trigonal Pd₁₂Nb₃Ti [No. 164]; hybrid DFT (HSE06); V/N: 15.1 A^3/atom
tetragonal ZnPt₃V₂ [No. 123]; PET-OMat-S (machine-learned potential); ΔHf: -0.57 eV per atom